Calculated properties

Task: estimate the PBE0-D3(BJ)//ωB97X-D3(BJ) result for the gas-phase dissociation GaMe2(NH3) → GaMe(NH3) + CH3 (remark: not checked against measurements).
Answer: bond dissociation energy at 0 K 1.68 eV

Q: What does r2SCAN-D4//ωB97X-D3(BJ) give for the gas-phase dissociation nPrCOOH → CH2C(O)OH + C2H5 (parent molecule: butyric acid) (remark: not checked against measurements)?
A: The bond dissociation energy at 0 K is 3.21 eV.

Task: estimate the ωB97M-V//ωB97X-D3(BJ) result for the gas-phase dissociation GeMe3(NEtMe) → GeMe3 + NEtMe (remark: not checked against measurements).
Answer: bond dissociation energy at 0 K 3.19 eV

Q: What does PBE0-D3(BJ)//ωB97X-D3(BJ) give for the CF + F channel of gas-phase CF₂ dissociation (remark: not checked against measurements)?
A: The bond dissociation energy at 0 K is 5.24 eV.

Task: estimate the ωB97M-V//ωB97X-D3(BJ) result for the gas-phase dissociation Pt(MeCp)Me3 → PtMe3 + MeCp (remark: not checked against measurements).
Answer: bond dissociation energy at 0 K 3.26 eV

Q: What does B2GP-PLYP-D3(BJ)//ωB97X-D3(BJ) give for the gas-phase dissociation AlCl(NMe2)2 → Al(NMe2)2 + Cl (remark: not checked against measurements)?
A: The bond dissociation energy at 0 K is 5.21 eV.

Task: estimate the B2GP-PLYP-D3(BJ)//ωB97X-D3(BJ) result for the gas-phase dissociation MgHEt → MgEt + H (remark: not checked against measurements).
Answer: bond dissociation energy at 0 K 2.81 eV

Q: What does B2GP-PLYP-D3(BJ)//ωB97X-D3(BJ) give for the gas-phase dissociation GeCl2(OH)2 → GeCl2(OH) + OH (remark: not checked against measurements)?
A: The bond dissociation energy at 0 K is 4.25 eV.

Task: estimate the CCSD(T)//ωB97X-D3(BJ) result for the gas-phase dissociation ZrCl(NH2)2 → Zr(NH2)2 + Cl (remark: not checked against measurements; a ground state's spin is unsure).
Answer: bond dissociation energy at 0 K 5.47 eV

Task: estimate the B2GP-PLYP-D3(BJ)//ωB97X-D3(BJ) result for the gas-phase dissociation SiH3(NMe2) → SiH2(NMe2) + H (remark: not checked against measurements).
Answer: bond dissociation energy at 0 K 3.68 eV

Q: What does PBE0-D3(BJ)//ωB97X-D3(BJ) give for the gas-phase dissociation Ti(C5Me5) → Ti + C5Me5 (remark: not checked against measurements; a ground state's spin is unsure)?
A: The bond dissociation energy at 0 K is 3.56 eV.

Q: What does PBE0-D3(BJ)//ωB97X-D3(BJ) give for the (CF₃)₂CFC(O)CF₂ + F channel of gas-phase C₅F₁₀O dissociation (parent molecule: perfluoro(3-methyl-2-butanone)) (remark: not checked against measurements)?
A: The bond dissociation energy at 0 K is 4.54 eV.